DFT results

| Formula | Theory | Remark | ΔE of reaction with adsorbates at infinite separation [eV] |
|---|---|---|---|
| elementary step HCOOH* + * → HCO* + OH* on Ru(10-15) | rev-vdW-DF2 | not checked against measurements | -1.05 |